Calculated properties

Formula, Case, Method, Remark, Average length of the bonds undergoing the stretching vibration [angstrom]
alpha-cristobalite SiO₂ (101) surface carrying 4.9 × 10¹⁴ single silanols/cm², "band of the Si-O stretch of O bonded to Mo and Si (mixed with the Mo-O stretch of O bonded to Mo and Si; rock of CH3 bonded to C; one mode per cell) at the reacting site after the step O-MoCl4* + AlEt3 → O-MoEtCl3* + AlEt2Cl (earlier: MoCl5 binds at O-H and loses Cl as HCl), cell covering 1.6 square nanometres", rev-vdW-DF2, the product may have lower forms, 1.675